Calculated properties

Q: What does a dielectric-dependent hybrid + spin-orbit coupling give for the lead titanate/calcium stannate heterojunction, (001) orientation, at the in-plane lattice constant of GdScO3?
A: The VBO (PbTiO3 relative to CaSnO3) is 1.89 eV, the calculated band gap Eg of PbTiO3 is 2.42 eV and the calculated band gap Eg of CaSnO3 is 4.95 eV.

Q: What does a dielectric-dependent hybrid + spin-orbit coupling give for the β-(In0.125Ga0.875)2O3/β-Al0.25In0.25Ga1.5O3 heterojunction, (010) orientation, at the in-plane lattice constant of β-(In0.125Ga0.875)2O3 (remark: this method failed a lab check: barrier for holes)?
A: The VBO (β-(In0.125Ga0.875)2O3 relative to β-Al0.25In0.25Ga1.5O3) is -0.0416 eV.

Task: estimate the HSE06 + spin-orbit coupling result for the gallium nitride/InGaN (In content 37.5%) heterojunction, (0001) orientation, at the in-plane lattice constant of In0.25Ga0.75N (remark: this method failed a lab check: barrier for holes).
Answer: VBO (GaN relative to In0.375Ga0.625N) -0.190 eV

Q: What does HSE06 + spin-orbit coupling give for the InGaN (In content 12.5%)/InAlN (In content 25%) heterojunction, (10−10) orientation, at the in-plane lattice constant of GaN (remark: this method failed a lab check: barrier for holes)?
A: The VBO (In0.125Ga0.875N relative to In0.25Al0.75N) is 0.417 eV.

Q: What does a dielectric-dependent hybrid + spin-orbit coupling give for β-Al0.25Ga1.75O3/β-Al1.5In0.5O3 on β-Al0.75Ga1.25O3(−201) (remark: this method failed a lab check: barrier for holes)?
A: The VBO (β-Al0.25Ga1.75O3 relative to β-Al1.5In0.5O3) is -0.0351 eV.

Q: What does a dielectric-dependent hybrid + spin-orbit coupling give for the K0.5Ag0.5Ta0.75Nb0.25O3/lead zirconate heterojunction, (001) orientation, at the in-plane lattice constant of NdScO3?
A: The VBO (K0.5Ag0.5Ta0.75Nb0.25O3 relative to PbZrO3) is -0.645 eV, the calculated band gap Eg of K0.5Ag0.5Ta0.75Nb0.25O3 is 3.21 eV and the calculated band gap Eg of PbZrO3 is 3.32 eV.

Task: estimate the a dielectric-dependent hybrid + spin-orbit coupling result for the β-(In0.125Ga0.875)2O3/β-Al0.5In0.5GaO3 heterojunction, (−201) orientation, at the in-plane lattice constant of β-(In0.125Ga0.875)2O3 (remark: this method failed a lab check: barrier for holes).
Answer: VBO (β-(In0.125Ga0.875)2O3 relative to β-Al0.5In0.5GaO3) -0.233 eV

Task: estimate the a dielectric-dependent hybrid + spin-orbit coupling result for the NaTa0.25Sb0.75O3/BiGaO3 heterojunction, (001) orientation, at the in-plane lattice constant of NdGaO3.
Answer: VBO (NaTa0.25Sb0.75O3 relative to BiGaO3) -1.62 eV, calculated band gap Eg of NaTa0.25Sb0.75O3 4.58 eV and calculated band gap Eg of BiGaO3 3.33 eV

Task: estimate the a dielectric-dependent hybrid + spin-orbit coupling result for the β-(In0.125Ga0.875)2O3/β-AlIn0.5Ga0.5O3 heterojunction, (010) orientation, at the in-plane lattice constant of β-Ga2O3 (remark: this method failed a lab check: barrier for holes).
Answer: VBO (β-(In0.125Ga0.875)2O3 relative to β-AlIn0.5Ga0.5O3) 0.0310 eV

Task: estimate the HSE06 + spin-orbit coupling result for the InGaN (In content 25%)/AlGaN (Al content 56.25%) heterojunction, (10−10) orientation, at the in-plane lattice constant of GaN (remark: this method failed a lab check: barrier for holes).
Answer: VBO (In0.25Ga0.75N relative to Al0.5625Ga0.4375N) 0.551 eV

Task: estimate the a dielectric-dependent hybrid + spin-orbit coupling result for the lead titanate/calcium hafnate heterojunction, (001) orientation, at the in-plane lattice constant of SrZr0.25Ti0.75O3.
Answer: VBO (PbTiO3 relative to CaHfO3) 1.42 eV, calculated band gap Eg of PbTiO3 2.43 eV and calculated band gap Eg of CaHfO3 6.71 eV

Task: estimate the a dielectric-dependent hybrid + spin-orbit coupling result for the CaSn0.75Ge0.25O3/lead titanate heterojunction, (001) orientation, at the in-plane lattice constant of CaTiO3.
Answer: VBO (CaSn0.75Ge0.25O3 relative to PbTiO3) -2.12 eV, calculated band gap Eg of CaSn0.75Ge0.25O3 5.07 eV and calculated band gap Eg of PbTiO3 2.16 eV

Q: What does a dielectric-dependent hybrid + spin-orbit coupling give for the β-(Al0.125Ga0.875)2O3/β-(Al0.625Ga0.375)2O3 heterojunction, (001) orientation, at the in-plane lattice constant of β-AlGaO3 (remark: this method failed a lab check: barrier for holes)?
A: The VBO (β-(Al0.125Ga0.875)2O3 relative to β-(Al0.625Ga0.375)2O3) is 0.183 eV.

Q: What does HSE06 + spin-orbit coupling give for Al0.625Ga0.375N/GaN on GaN(0001) (remark: this method failed a lab check: barrier for holes)?
A: The VBO (Al0.625Ga0.375N relative to GaN) is -0.362 eV.

Task: estimate the HSE06 + spin-orbit coupling result for the AlGaN (Al content 87.5%)/aluminum nitride heterojunction, (0001) orientation, at the in-plane lattice constant of GaN (remark: this method failed a lab check: barrier for holes).
Answer: VBO (Al0.875Ga0.125N relative to AlN) 0.0266 eV

Q: What does a dielectric-dependent hybrid + spin-orbit coupling give for the calcium stannate/lead titanate heterojunction, (001) orientation, at the in-plane lattice constant of SrHf0.25Ti0.75O3?
A: The VBO (CaSnO3 relative to PbTiO3) is -1.88 eV, the calculated band gap Eg of CaSnO3 is 5.00 eV and the calculated band gap Eg of PbTiO3 is 2.44 eV.

Q: What does a dielectric-dependent hybrid + spin-orbit coupling give for the NaTa0.25Sb0.75O3/silver niobate heterojunction, (001) orientation, at the in-plane lattice constant of NdGaO3?
A: The VBO (NaTa0.25Sb0.75O3 relative to AgNbO3) is -1.74 eV, the calculated band gap Eg of NaTa0.25Sb0.75O3 is 4.58 eV and the calculated band gap Eg of AgNbO3 is 2.06 eV.

Q: What does HSE06 + spin-orbit coupling give for the gallium nitride/AlGaN (Al content 68.75%) heterojunction, (10−10) orientation, at the in-plane lattice constant of GaN (remark: this method failed a lab check: barrier for holes)?
A: The VBO (GaN relative to Al0.6875Ga0.3125N) is 0.361 eV.

Task: estimate the a dielectric-dependent hybrid + spin-orbit coupling result for β-Al0.75In0.25GaO3/β-Al1.5Ga0.5O3 on β-AlGaO3(001) (remark: this method failed a lab check: barrier for holes).
Answer: VBO (β-Al0.75In0.25GaO3 relative to β-Al1.5Ga0.5O3) 0.326 eV

Task: estimate the a dielectric-dependent hybrid + spin-orbit coupling result for the calcium stannate/lead titanate heterojunction, (001) orientation, at the in-plane lattice constant of K0.5Ag0.5NbO3.
Answer: VBO (CaSnO3 relative to PbTiO3) -1.86 eV, calculated band gap Eg of CaSnO3 4.95 eV and calculated band gap Eg of PbTiO3 2.42 eV

Task: estimate the a dielectric-dependent hybrid + spin-orbit coupling result for NaSbO3/BiGaO3 on LaGaO3(001).
Answer: VBO (NaSbO3 relative to BiGaO3) -1.70 eV, calculated band gap Eg of NaSbO3 3.39 eV and calculated band gap Eg of BiGaO3 3.23 eV

Q: What does HSE06 + spin-orbit coupling give for In0.25Ga0.75N/Al0.375Ga0.625N on GaN(0001) (remark: this method failed a lab check: barrier for holes)?
A: The VBO (In0.25Ga0.75N relative to Al0.375Ga0.625N) is 0.499 eV.

Q: What does HSE06 + spin-orbit coupling give for the InGaN (In content 25%)/AlGaN (Al content 31.25%) heterojunction, (0001) orientation, at the in-plane lattice constant of GaN (remark: this method failed a lab check: barrier for holes)?
A: The VBO (In0.25Ga0.75N relative to Al0.3125Ga0.6875N) is 0.505 eV.

Q: What does a dielectric-dependent hybrid + spin-orbit coupling give for the sodium antimonate/PbSn0.5Ti0.5O3 heterojunction, (001) orientation, at the in-plane lattice constant of SrTiO3?
A: The VBO (NaSbO3 relative to PbSn0.5Ti0.5O3) is -1.68 eV, the calculated band gap Eg of NaSbO3 is 3.31 eV and the calculated band gap Eg of PbSn0.5Ti0.5O3 is 3.08 eV.

Q: What does a dielectric-dependent hybrid + spin-orbit coupling give for NaTa0.5Sb0.5O3/PbTiO3 on CaTiO3(001)?
A: The VBO (NaTa0.5Sb0.5O3 relative to PbTiO3) is -2.17 eV, the calculated band gap Eg of NaTa0.5Sb0.5O3 is 5.56 eV and the calculated band gap Eg of PbTiO3 is 2.16 eV.

Task: estimate the a dielectric-dependent hybrid + spin-orbit coupling result for the barium stannate/BaZr0.25Sn0.75O3 heterojunction, (001) orientation, at the in-plane lattice constant of BaSnO3.
Answer: VBO (BaSnO3 relative to BaZr0.25Sn0.75O3) 0.0177 eV, calculated band gap Eg of BaSnO3 3.03 eV and calculated band gap Eg of BaZr0.25Sn0.75O3 4.71 eV

Q: What does a dielectric-dependent hybrid + spin-orbit coupling give for the lanthanum scandate/calcium stannate heterojunction, (001) orientation, at the in-plane lattice constant of NdScO3?
A: The VBO (LaScO3 relative to CaSnO3) is 0.781 eV, the calculated band gap Eg of LaScO3 is 6.18 eV and the calculated band gap Eg of CaSnO3 is 4.69 eV.

Task: estimate the a dielectric-dependent hybrid + spin-orbit coupling result for the sodium antimonate/lead titanate heterojunction, (001) orientation, at the in-plane lattice constant of LaAl0.75Ga0.25O3.
Answer: VBO (NaSbO3 relative to PbTiO3) -2.46 eV, calculated band gap Eg of NaSbO3 3.94 eV and calculated band gap Eg of PbTiO3 2.16 eV

Task: estimate the a dielectric-dependent hybrid + spin-orbit coupling result for the NaTa0.25Sb0.75O3/PbTi0.5Ge0.5O3 heterojunction, (001) orientation, at the in-plane lattice constant of NdGaO3.
Answer: VBO (NaTa0.25Sb0.75O3 relative to PbTi0.5Ge0.5O3) -1.84 eV, calculated band gap Eg of NaTa0.25Sb0.75O3 4.58 eV and calculated band gap Eg of PbTi0.5Ge0.5O3 3.32 eV

Q: What does a dielectric-dependent hybrid + spin-orbit coupling give for the Ca0.5Pb0.5SnO3/sodium antimonate heterojunction, (001) orientation, at the in-plane lattice constant of SrTiO3?
A: The VBO (Ca0.5Pb0.5SnO3 relative to NaSbO3) is 1.64 eV, the calculated band gap Eg of Ca0.5Pb0.5SnO3 is 3.51 eV and the calculated band gap Eg of NaSbO3 is 3.31 eV.

Q: What does HSE06 + spin-orbit coupling give for the Al0.8125Ga0.1875As0.3125P0.6875/zinc selenide heterojunction, (110) orientation, at the in-plane lattice constant of GaAs0.6875P0.3125?
A: The VBO (Al0.8125Ga0.1875As0.3125P0.6875 relative to ZnSe) is 0.270 eV, the calculated band gap Eg of Al0.8125Ga0.1875As0.3125P0.6875 is 2.05 eV and the calculated band gap Eg of ZnSe is 2.34 eV.

Task: estimate the a dielectric-dependent hybrid + spin-orbit coupling result for the BiGaO3/lanthanum gallate heterojunction, (001) orientation, at the in-plane lattice constant of LSAT.
Answer: VBO (BiGaO3 relative to LaGaO3) 1.21 eV, calculated band gap Eg of BiGaO3 3.34 eV and calculated band gap Eg of LaGaO3 5.97 eV